- wurtzite MgSe (P63mc), S-on-Se substitution (SSe), 2.78% S: HSE06 hybrid DFT calculated maximum gap around the Fermi energy 3.628 eV, calculated energy of the lowest unoccupied state relative to the highest occupied state 3.628 eV; vs observed: undoped MgSe (zinc blende, F-43m): band gap 4.05 eV (300 K)